Simulation summary

Calculations on the decomposition of surface-bound CH3Cl to surface-bound CH3 and chlorine adatom on Ni(111) with rev-vdW-DF2 yield a transition-state C–Cl bond length for the bond being broken of 2.56 Å, an abs(ν_imag) at the TS, rigid slab of 156 cm^-1, a q_ads(TS), net Bader charge of -0.32 e and a zero-point vibrational energy correction to the forward reaction barrier of -0.13 eV.
Calculations on the reaction CH3Cl* → CH3* + Cl* on Si-terminated hexagonal MoSi2(10-11) with rev-vdW-DF2 yield a transition-state C–Cl bond length for the bond being broken of 2.31 Å, an abs(ν_imag) at the TS, rigid slab of 438 cm^-1, a q_ads(TS), net Bader charge of -0.29 e and a zero-point vibrational energy correction to the forward reaction barrier of -0.05 eV.